surface reaction CHC(O)CHC(C)O* + O* ⟶ CC(O)CHC(C)O* + OH* on the Rh(211) slab | RPBE//rev-vdW-DF2 | activation energy relative to the separately adsorbed reactants 1.44 eV
clean (001) surface of C54-type TiSi2, MoO2Cl2 adsorbed on a full inhibitor layer of aniline (bound by aniline → C6H6N* + H*; 4.5 per nm²), 1.57 nm² slab cell, gas phase at 10 Pa | transition-state theory on r2SCAN+rVV10 (remark: not checked against measurements; it binds more strongly between the inhibitors; rates may be too high at low temperature; the slab has a lower form; with estimated vibrations) | log10 of the fractional coverage of physisorbed or chemisorbed intact molecules in equilibrium with the gas at 400 °C, not counting reactions -10.6
the gas-phase addition VOCl3 + SiH4 → V(SiH3)(OH)Cl3 | ωB97X-D3(BJ) (remark: a species has a lower, rearranged form) | product H-Si distance for the bond that was broken 4.34 Å | residual H···Si Mayer bond order in the product after cleavage of that bond 0.00 | product V-Si bond length (bond formed by the reaction) 2.51 Å | Mayer bond order between the newly bonded V and Si atoms in the product 0.73 | product H-O bond length (bond formed by the reaction) 0.97 Å | Mayer bond order between the newly bonded H and O atoms in the product 0.93
Mg-Ti co-doped wurtzite AlN with 8.33% Mg and 8.33% Ti on the cation sites, (0001) film, -2% epitaxial strain, one Al40Mg4Ti4N48 SQS supercell, single-domain state | r2SCAN meta-GGA (remark: not checked against measurements) | piezoelectric tensor component e33 1.33 C/m2 | piezoelectric tensor component e31 -0.69 C/m2 | piezoelectric tensor component e15 -0.39 C/m2 | effective e31 of a clamped film -1.11 C/m2
gas-phase reaction SiBr4 → SiBr3 + Br | a collision-limit estimate on ωB97M-V//PBE0-D3(BJ) with Lindemann falloff (remark: not checked against measurements) | log10 of the upper limit to the rate constant in s⁻¹ at 300 °C in 100 Pa of N2 -16.6
gaseous CrI3, name: chromium triiodide | ωB97M-V//ωB97X-D3(BJ) | energy of the relaxed anion relative to the anion at the neutral geometry -0.51 eV
gas-phase dissociative ionization e⁻ + BMe2Et → BMe2⁺ + C2H5 + 2 e⁻ | CCSD(T)//ωB97X-D3(BJ) (remark: not checked against measurements) | E_th (thermochemical, 0 K) 10.33 eV
wurtzite indium mononitride [P63mc], Sb substituting for In (SbIn), +2 charge state, 1 × 10²⁰ defects per cm³, excluding scattering by free carriers, isotropic average | PBEsol (partly with r2SCAN force constants) + T-matrix and Boltzmann transport (remark: the same calculation in r2SCAN missed its lab check on dopants that give free carriers; the defect's scattering is probably a little low; the host's gap nearly or wholly closes in this functional) | κ_ph at T = 200 K 117 W m-1 K-1 | κ_ph at T = 400 K 57.3 W m-1 K-1 | κ_ph at T = 600 K 37.4 W m-1 K-1
Ru (0001), bare, reaction RuCpEt(CO)2 → Ru(C5H5)Et(CO)* + CO* (RuCpEt(CO)2 = dicarbonyl(cyclopentadienyl)(ethyl)ruthenium) at a full inhibitor layer of bis(dimethylamino)dimethylsilane (bound by SiMe2(NMe2)2 → SiC6H17N2* + ½ H2; 1.9 per nm²), 1.57 nm² slab cell, gas phase at 10 Pa | transition-state theory on r2SCAN+rVV10 (remark: not checked against measurements; an unconfirmed saddle; the inhibitors move aside, over an unknown barrier; the product can fall back, so it assumes a further step that takes 1 s; with estimated vibrations) | log10 of the site-normalized net reaction rate in s⁻¹ at 150 °C, with competing channels neglected -9.0 | log10 of the site-normalized net reaction rate in s⁻¹ at 250 °C, with competing channels neglected -7.9 | log10 of the site-normalized net reaction rate in s⁻¹ at 350 °C, with competing channels neglected -8.2
single tin adatom on the clean (100) surface of silicon with a p(2×2) buckled-dimer reconstruction, unreacted adsorbed state | r2SCAN+rVV10 (remark: this method missed its lab check; may include a change of the surface itself) | energy released on adsorbing a free atom from vacuum (positive if exothermic) 3.48 eV
amorphous oxide with a metal composition of In:Ga:Zn = 3:1:2, O atom (neighbours Zn at 2.01 Å (which has 4 O), In at 2.14 Å (5 O), In at 2.21 Å (6 O), In at 2.23 Å (5 O)), defect-free quenched configuration #4, spectral broadening 1 eV, measured ZnO peak used as the energy calibration standard | r2SCAN with half a core hole (remark: such values missed their lab check; a learned potential made the glass) | O K-edge onset energy (σ = 0.25 Mb) 531.24 eV | centroid energy of the O K-edge absorption spectrum between 528 and 548 eV 538.26 eV | photon energy of the 1st of 3 absorption maxima at the oxygen K edge 532.9 eV | E_peak (O K-edge XAS, 2nd of 3 peaks) 537.1 eV | O K-edge absorption peak energy (3rd of 3 peaks) 539.8 eV
ditungsten nitride (W2N) [I41/amd], random distribution of nitrogen vacancies, 19% of N sites, equivalent to 6.2 per 100 total lattice sites, no thermal vibrations, isotropic average | r2SCAN + Kubo-Greenwood on PBEsol geometries (remark: not checked against measurements) | electrical resistivity in the T → 0 limit 69.2 μΩ-cm | ratio of residual resistivity ρ_0 to defect content 11 μΩ cm per % of sites
reaction Si(SiH3)F3(g) + e⁻ → SiF3(g) + SiH3⁺(g) + 2e⁻ | CCSD(T)//ωB97X-D3(BJ) (remark: not checked against measurements) | E_th (thermochemical, 0 K) 11.65 eV
interstitial In in amorphous Si2N2O, +1 charge state, Fermi level at the middle of the gap, averaged over supercells using the most stable site in each | HSE06 on r2SCAN geometries (remark: not checked against measurements; a learned potential made the glass) | insertion energy relative to an isolated In atom -1.00 eV
MgIn3 [Pm-3m], cell and coordinates from the r²SCAN meta-GGA | HSE06 + Boltzmann transport with a constant mean free path (remark: not checked against measurements) | three-axis average of the transverse orbital MR at a field-mean free path product of 100 T nm 1.8 % | three-axis average of the transverse orbital MR at a field-mean free path product of 1000 T nm 43 % | three-axis-averaged longitudinal orbital magnetoresistance at Bλ = 100 T·nm 0.81 % | three-axis-averaged longitudinal orbital magnetoresistance at Bλ = 1000 T·nm 14 %
low-density a-InGaZnO4 (5.53 g/cm³) with interstitial O, at a site where it rests at charge 0 as a peroxide ion, with O bonded to Zn at 2.06 Å, Ga at 2.23 Å, In at 2.43 Å, and O bonded to Zn at 2.03 Å, In at 2.19 Å, Fermi level at the conduction band minimum, against ½O2 | HISS (remark: a learned potential made the glass; not checked against measurements, and a related check on crystals missed; one site in one model) | energy of formation for charge state 0 0.87 eV | energy of formation for charge state -2 -1.85 eV